First-principles data

orthorhombic ZrHf$_{3}$O$_{8}$ (Pmm2, #25)
functional: GGA-PBE
formation energy: -3.49 eV/atom

tetragonal AlInPAs (P-4m2, #115)
functional: PET-MAD-S 1.6 (machine-learned potential)
formation energy: -0.50 eV/atom

monoclinic Hf$_{5}$As$_{5}$O$_{2}$ (C2/m, #12)
functional: WC
remark: doubtful: it includes the strain energy of another functional's geometry
formation energy: -1.43 eV/atom

monoclinic ZrHf$_{2}$SiO$_{8}$ (Cm, #8)
functional: DFT-LDA
remark: doubtful: it includes the strain energy of another functional's geometry
formation energy: -3.49 eV/atom